trigonal TaTiN in P-3m1 | PBEsol | lowest optical phonon at the zone centre (negative if imaginary) 96.01 cm⁻¹ | resistivity from phonons at 300 K (in the basal plane) 28.09 μΩ cm | resistivity from phonons at 300 K (along c) 19.82 μΩ cm | electron-phonon coupling constant λ 0.282 | electrons' mean free path at 300 K 9.512 nm
Sn5S2Se2Te in R3m, -2.4% biaxial strain in the (10-10) plane | HSE03 (remark: doubtful: the cell's symmetry or starting geometry may have kept it from a lower structure) | energy relative to the unstrained cell 7.208 meV/atom | mean in-plane stress, positive in tension -1.158 GPa